Simulation summary

Crystal; Symmetry; Functional; Remark; Formation enthalpy [eV atom⁻¹]
TiAu4; C2/m; rMS-RPBEl; doubtful: it includes the strain energy of another functional's geometry; -0.32
tetragonal Al₃As₂CuS₂; P4̄m2; SCAN+rVV10; -; -0.76